First-principles data

| crystal | space group | case | theory | remark | result |
|---|---|---|---|---|---|
| Ag-Cu compound Ag4Cu | P4/mmm | Mg replacing Ag (site 5 of 5), doped with 12.5% magnesium | DFT-r2SCAN | doubtful: the k-mesh, or the interpolation on it, may be too coarse | cell parameter a 2.886 Å; cell parameter along the c axis 19.53 Å |
| francium nickel chloride Fr2NiCl6 | Fm-3m | - | DFT-PBEsol | - | lowest optical phonon frequency at Γ (imaginary shown as negative) 40.25 cm⁻¹; refractive index difference ne − no 0.000 |